[WC] BaSrCaRuO6 (No. 216) (remark: not the ground state; doubtful: the cell and its end members may not have kept one structure): energy of mixing from Ba2CaRuO6 and Sr2CaRuO6 in the Fm-3m structure = 2.894 meV/atom